Compound & Space group & System & Functional & Remark & Result \\
\hline
beta-gallium sesquioxide & C2/m, No. 12 & C on the O site neighboring Zn on the Ga site, charge 0, at a 3-fold site of O and a 4-fold site of Ga, C1 symmetry, local vibrational mode: the only one, mainly a stretch of O-C & r2SCAN & its lab check passed, but had no case like this; may lie within the host's longitudinal optical band & harmonic frequency ω 833 cm^-1; harmonic vibrational frequency with ¹⁸O substituted for ¹⁶O at an O site 1.48 Å from the defect C atom 821 cm^-1 \\
α-cristobalite SiO2(101) with 4.9 single silanols per nm² & - & band of the O-H stretch of hydrogen-bonded OH bonded to Si (one mode per cell) at the reacting site after the step B-O-H* + HfCl4 → B-O-HfCl3* + HCl (earlier: BCl3 binds at O-H and loses Cl as HCl, then H2O replaces the grafted group's Cl with OH, releasing HCl (twice)), 1.6 nm² cell & PBEsol & not checked against measurements; the product may have lower forms & out-of-plane IR intensity per cell 280 km/mol \\
amorphous In-Ga-Zn oxide (In:Ga:Zn = 10:1:1) & - & In atom (bonded to 5 O; 3.82 Å from the defect) at an O vacancy holding one H (charge +1; as H on metal; the missing O was bonded to 2 In and 1 Ga; nearest metals In at 1.8 Å, In at 2.2 Å, Ga at 2.8 Å, In at 3.2 Å and In at 3.6 Å) & r2SCAN & not checked against measurements; a learned potential made the glass; without the cell's charged background, about 0.2 eV higher per unit of positive charge; with the core hole its sign may differ & initial-state indium 1s core-electron binding energy minus its mean value in the film without defects 0.09 eV; defect-induced initial-state shift in the In 1s binding energy of the same atom 0.17 eV \\
the reaction Ir(cod)(Cp)* + O* → Ir(Cp)* + cyclo[CH(O)CH2CH2CHCHCH2CH2CH]* on Ir(211) & - & cod: 1,5-cyclooctadiene & rev-vdW-DF2 & this method puts whole depositions too far uphill; an adsorbate's ring lies on the surface, and has nearly left its metal & surface reaction energy ΔE, each adsorbate in its own cell -0.81 eV \\
galena (lead monosulfide) & Fm-3m, No. 225 & In on the Pb site, with the pure elements as reservoirs & rev-vdW-DF2 with HSE06 band edges & not checked against measurements & formation energy (E_F = E_g/2) 0.30 eV; ground-state defect charge for E_F − E_V = E_g/2 1 e \\
the aqueous cleavage of the Si-Si bond of SiF3-SiH(SiH3)2 (a cluster model of silicon) by OH⁻ & - & 3 further explicit waters, etchant at 1 mol/L, associative path & r2SCAN-D4/SMD//B3LYP-D4 & this method missed its lab check & activation free energy at 25 °C (largest rise from the reactants or any earlier minimum) 49.5 kJ/mol; log10 of the pseudo-first-order Eyring rate constant per bond in s⁻¹ at 25 °C and 1 mol/L etchant 4.1 \\
LaF3 (0001) & - & ligand transfer F* + Al(CH3)3 → CH3* + AlF(CH3)2, which hands CH3 to a top La atom (originally bonded to 9 F; already with 2 CH3 in place of as many F), 1.33 nm² cell & rev-vdW-DF2//r2SCAN+rVV10 & r2SCAN+rVV10 missed its lab check on barriers; a higher saddle may lie on the way; the barrier may be largely the molecule's release from another site & E(TS) − E(adsorbed state) 1.68 eV; transition-state energy relative to the separated reactants 0.41 eV; E_a,rev (from the adsorbed products) 0.47 eV \\
HfO2(001) (monoclinic, clean surface) & - & In atom (bonded to 3 C, and to O of the surface) of intact adsorbed InMe3, coverage 0.95 per nm² & r2SCAN on r2SCAN+rVV10 geometries & the surface is metastable, as it has a lower form & net Bader charge of the indium atom in the ground state 1.34 e; In Bader charge (core-hole state, incl. hole charge) 1.73 e; gain in QTAIM electron population of the adsorbate due to the core hole (exaggerates the charge transfer) 0.19 \\
Si3H8* → SiH3SiH2* + SiH3* step on Si-terminated C54 TiSi2(111) at an I pre-coverage of 5.9 nm⁻² & - & 1.36 nm² cell & harmonic transition-state theory on RPBE//rev-vdW-DF2 & the layer rearranges into a higher form than its reference, and a lower one may exist; the surface itself rearranges; the layer has a lower arrangement that the search missed & log10 of the reverse reaction rate per site in s⁻¹ at unit coverages and 300 °C 1.1 \\
H-doped In2O3 (Ia-3, 4.8×10²⁰ cm⁻³, 1.04% of O sites substituted) & - & periodic array of neutral dopants, at the undoped r2SCAN lattice, no spin-orbit coupling & TASK on r2SCAN geometries & not checked against measurements & Fermi energy above the conduction band edge for jellium doping of the pure host to the same electron density 0.761 eV \\
tetragonal strontium titanium trioxide & - & Ta on the Ti site, charge +1, atom: Sr with 12 O at 2.65 to 2.89 Å, 3.4 Å from the defect & r2SCAN & - & net Bader charge on Sr in the ground state 1.63 e; Sr Bader charge variation ΔQ with respect to the perfect lattice 0.00 e \\
attack of the HO2⁻ anion on the Si-N bond of the silicon nitride model cluster Si(NHSiH3)2(NH2)-NH2 in aqueous solution, cleaving it with the O-O bond of the anion preserved & - & 3 further explicit waters, etchant at 1 mol/L, associative path & r2SCAN-D4/SMD//B3LYP-D4 & this method missed its lab check; ωB97M-V's Si-N barriers are far below those from measured etch rates & activation free energy at 25 °C (largest rise from the reactants or any earlier minimum) 33.7 kJ/mol; log10 of the pseudo-first-order Eyring rate constant per bond in s⁻¹ at 25 °C and 1 mol/L etchant 6.9 \\